InGaZnO$_{4}$ quenched into the amorphous state at 3 K ps⁻¹, O atom (neighbours Ga at 1.94 Å (which has 5 O), Ga at 1.99 Å (5 O), Zn at 2.06 Å (4 O), In at 2.22 Å (6 O); H at 2.24 Å; 2.24 Å from the defect) at interstitial H (charge 0; as H on metal; nearest metals In at 2.0 Å, Ga at 2.1 Å, Ga at 2.7 Å, Ga at 2.7 Å and In at 2.8 Å) by LAK on r2SCAN geometries (remark: a learned potential made the glass; the structure isn't a minimum in HSE06; this form is never the stable one in HSE06) → atomic s spin population ρ$_{s}$ in the PAW sphere 0.003 electrons, l = 1 projected spin population in the atom's PAW augmentation sphere 0.078 electrons